rutile (titanium dioxide), Ga dopant on a Ti site, charge +1, spin 1, about Cs symmetry, nucleus: O with 3 Ti at 1.92 to 2.02 Å, 2.75 Å from the atom with the most spin, mean of 4 alike | r²SCAN on HSE06 geometries (remark: in a test radical the isotropic part was over 25% off the all-electron value) | Fermi contact hyperfine coupling a$_{iso}$ of ¹⁷O -2.38 MHz | anisotropic ¹⁷O hyperfine coupling constant b (A∥ = a + 2b) -2.51 MHz
θ-alumina in C2/m, Al vacancy, charge +1, spin 1, on the Al site with 4 O at a mean 1.77 Å, about C1 symmetry, nucleus: O with 4 Al at 1.80 to 2.04 Å, 2.63 Å from the atom with the most spin | PBEsol on HSE06 geometries (remark: the state is in doubt) | Fermi contact hyperfine coupling a$_{iso}$ of ¹⁷O -2.36 MHz | anisotropic ¹⁷O hyperfine coupling constant b (A∥ = a + 2b) -3.85 MHz | nuclear quadrupole coupling constant of ¹⁷O -0.88 MHz | spin density integrated over the atom's Voronoi cell 0.045 electrons
β-gallium oxide, vacancy–Mg complex (V$_{\mathrm{O}}$–Mg$_{\mathrm{Ga}}$), charge 0, spin 1/2, on the O site with 3 Ga at a mean 1.91 Å and the Ga site with 6 O at a mean 2.00 Å, about C1 symmetry, nucleus: O with 4 Ga at 1.87 to 2.07 Å, 1.87 Å from the atom with the most spin | DD-PBE0 on HSE06 geometries (remark: this charge is never the stable one) | Fermi contact hyperfine coupling a$_{iso}$ of ¹⁷O -35.4 MHz | anisotropic ¹⁷O hyperfine coupling constant b (A∥ = a + 2b) -6.87 MHz | nuclear quadrupole coupling constant of ¹⁷O -2.44 MHz | spin density integrated over the atom's Voronoi cell 0.041 electrons
α-quartz SiO2 in P3221, B on Si's site next to interstitial Cu, charge -1, spin 1/2, about C2 symmetry, nucleus: O with 2 Si at 1.59 to 1.65 Å, 3.57 Å from the atom with the most spin, mean of 2 alike | PBEsol on HSE06 geometries (remark: this charge is never the stable one) | Fermi contact hyperfine coupling a$_{iso}$ of ¹⁷O -11.1 MHz | anisotropic ¹⁷O hyperfine coupling constant b (A∥ = a + 2b) -1.67 MHz | nuclear quadrupole coupling constant of ¹⁷O -5.21 MHz | spin density integrated over the atom's Voronoi cell 0.012 electrons
IGZO in P2/m, Zn antisite on the In site, Ga and Zn ordered in rows, charge +1, spin 1, on the In site with 6 O at a mean 2.19 Å, about Cs symmetry, nucleus: O with 2 Zn at 2.04 to 2.05 Å and 2 In at 2.16 to 2.22 Å, 2.61 Å from the atom with the most spin, mean of 2 alike | HSE06 hybrid DFT | Fermi contact hyperfine coupling a$_{iso}$ of ¹⁷O -12.5 MHz | anisotropic ¹⁷O hyperfine coupling constant b (A∥ = a + 2b) -24.8 MHz | nuclear quadrupole coupling constant of ¹⁷O -5.80 MHz | η$_{Q}$ 0.13 | spin density integrated over the atom's Voronoi cell 0.312 electrons | integrated s spin density inside the atomic PAW sphere 0.005 electrons
monoclinic HfO2 in P21/c, interstitial Ru, charge +2, spin 1, about Ci symmetry, nucleus: O with 1 Ru at 2.00 Å and 3 Hf at 2.18 to 2.21 Å, 2.0 Å from the atom with the most spin, mean of 2 alike | DD-PBE0 on HSE06 geometries (remark: the ground state is unsure) | Fermi contact hyperfine coupling a$_{iso}$ of ¹⁷O -3.05 MHz | anisotropic ¹⁷O hyperfine coupling constant b (A∥ = a + 2b) -4.78 MHz | nuclear quadrupole coupling constant of ¹⁷O -3.27 MHz | spin density integrated over the atom's Voronoi cell 0.061 electrons
monoclinic zirconia, Fe dopant on a Zr site, charge 0, spin 2, about C1 symmetry, nucleus: O with 3 Zr at 2.10 to 2.20 Å and 1 Fe at 2.31 Å, 2.31 Å from the atom with the most spin | r²SCAN on HSE06 geometries (remark: the ground state is unsure; in a test radical the isotropic part was over 25% off the all-electron value) | Fermi contact hyperfine coupling a$_{iso}$ of ¹⁷O -10.7 MHz | anisotropic ¹⁷O hyperfine coupling constant b (A∥ = a + 2b) -2.89 MHz
disilicon dinitride oxide in Cmc2$_{1}$, vacancy–F complex (V$_{\mathrm{N}}$–F$_{\mathrm{O}}$), charge +1, spin 1/2, about C1 symmetry, nucleus: O with 2 Si at 1.60 to 1.64 Å, 3.82 Å from the atom with the most spin | PBEsol on HSE06 geometries (remark: this charge is never the stable one) | Fermi contact hyperfine coupling a$_{iso}$ of ¹⁷O -49.2 MHz | anisotropic ¹⁷O hyperfine coupling constant b (A∥ = a + 2b) -5.48 MHz | nuclear quadrupole coupling constant of ¹⁷O -4.82 MHz | spin density integrated over the atom's Voronoi cell 0.040 electrons
zincite (zinc oxide), As dopant on an O site, charge +1, spin 1, about C1 symmetry, nucleus: O with 4 Zn at 1.92 to 1.99 Å, 3.34 Å from the atom with the most spin | DD-PBE0 on HSE06 geometries | Fermi contact hyperfine coupling a$_{iso}$ of ¹⁷O -9.76 MHz | anisotropic ¹⁷O hyperfine coupling constant b (A∥ = a + 2b) -5.03 MHz | nuclear quadrupole coupling constant of ¹⁷O -0.86 MHz | spin density integrated over the atom's Voronoi cell 0.059 electrons
4H-SiC in P63mc, O on C's site, 4H polytype, charge +1, spin 1/2, on the hexagonal site of C, about Cs symmetry, nucleus: O with 3 Si at 1.83 to 1.85 Å, part of the defect, 2.6 Å from the atom with the most spin | DD-PBE0 on HSE06 geometries | Fermi contact hyperfine coupling a$_{iso}$ of ¹⁷O -199 MHz | anisotropic ¹⁷O hyperfine coupling constant b (A∥ = a + 2b) -7.97 MHz | nuclear quadrupole coupling constant of ¹⁷O 5.93 MHz | spin density integrated over the atom's Voronoi cell 0.104 electrons
rocksalt magnesium oxide, C dopant on an O site, charge -1, spin 1/2, about D3d symmetry, nucleus: O with 6 Mg at 2.07 to 2.17 Å, 3.02 Å from the atom with the most spin, mean of 6 alike | r²SCAN on HSE06 geometries (remark: in a test radical the isotropic part was over 25% off the all-electron value) | Fermi contact hyperfine coupling a$_{iso}$ of ¹⁷O -14.7 MHz | anisotropic ¹⁷O hyperfine coupling constant b (A∥ = a + 2b) -4.12 MHz
alpha-quartz germanium dioxide in P3$_{1}$21, F dopant on an O site, charge 0, spin 1/2, about C1 symmetry, nucleus: O with 2 Ge at 1.74 to 1.78 Å, 1.78 Å from the atom with the most spin | r²SCAN on HSE06 geometries (remark: this charge is never the stable one; in a test radical the isotropic part was over 25% off the all-electron value) | Fermi contact hyperfine coupling a$_{iso}$ of ¹⁷O -62.4 MHz | anisotropic ¹⁷O hyperfine coupling constant b (A∥ = a + 2b) -19.9 MHz
HfZrO4 in Pc, C on O's site next to interstitial H, polar orthorhombic phase, Hf and Zr in alternate (001) planes, charge 0, spin 1/2, on the O site with 2 Hf and 1 Zr at a mean 2.11 Å, about C1 symmetry, nucleus: O with 2 Zr at 2.03 to 2.14 Å and 1 Hf at 2.18 Å, 2.76 Å from the atom with the most spin | HSE06 hybrid DFT (remark: this charge is never the stable one) | Fermi contact hyperfine coupling a$_{iso}$ of ¹⁷O -13.0 MHz | anisotropic ¹⁷O hyperfine coupling constant b (A∥ = a + 2b) -6.58 MHz | nuclear quadrupole coupling constant of ¹⁷O 1.41 MHz | η$_{Q}$ 0.89 | spin density integrated over the atom's Voronoi cell 0.043 electrons | integrated s spin density inside the atomic PAW sphere 0.002 electrons
bixbyite indium oxide in Ia$\bar{3}$, In vacancy, charge -2, spin 1/2, on the In site with 6 O at a mean 2.19 Å, about C1 symmetry, nucleus: O with 3 In at 2.20 to 2.28 Å, with the most spin | r²SCAN on HSE06 geometries (remark: this charge is never the stable one; in a test radical the isotropic part was over 25% off the all-electron value) | Fermi contact hyperfine coupling a$_{iso}$ of ¹⁷O -89.7 MHz | anisotropic ¹⁷O hyperfine coupling constant b (A∥ = a + 2b) -110 MHz
β-silicon nitride, O–Ge complex (O$_{\mathrm{N}}$–Ge$_{\mathrm{Si}}$), charge 0, spin 1/2, on the N site with 3 Si at a mean 1.73 Å, about Cs symmetry, nucleus: O with 2 Si at 1.64 Å, part of the defect, 3.21 Å from the atom with the most spin | PBEsol on HSE06 geometries (remark: this charge is never the stable one) | Fermi contact hyperfine coupling a$_{iso}$ of ¹⁷O 0.28 MHz | anisotropic ¹⁷O hyperfine coupling constant b (A∥ = a + 2b) -0.12 MHz | nuclear quadrupole coupling constant of ¹⁷O -5.33 MHz | spin density integrated over the atom's Voronoi cell 0.000 electrons
HfSiO4 in I41/amd, vacancy of O, charge -3, spin 1/2, about Cs symmetry, nucleus: O with 1 Si at 1.63 Å and 2 Hf at 2.12 to 2.25 Å, 3.73 Å from the atom with the most spin, mean of 2 alike | DD-PBE0 on HSE06 geometries (remark: the state is in doubt) | Fermi contact hyperfine coupling a$_{iso}$ of ¹⁷O -6.61 MHz | anisotropic ¹⁷O hyperfine coupling constant b (A∥ = a + 2b) -1.15 MHz | nuclear quadrupole coupling constant of ¹⁷O -3.04 MHz | spin density integrated over the atom's Voronoi cell 0.021 electrons